{"formula": "Ga2Al2AsP2Sb", "sg": "Pm", "xc": "PET-MAD-S 1.6 (machine-learned potential)", "aggregate shear-wave velocity V_S [km s⁻¹]": 3.083, "elastic Debye temperature θ_D [K]": 358.2}